rhombohedral Li5TlIn in R3m, #160, (11-20) face, d_slab = 6.8 Å by DFT-LDA → γ_surf 0.81 J/m2
anatase HfO2, (100) face, d_slab = 7.9 Å by GGA-PBE (remark: doubtful: it includes the strain energy of another functional's geometry) → γ_surf 0.99 J/m2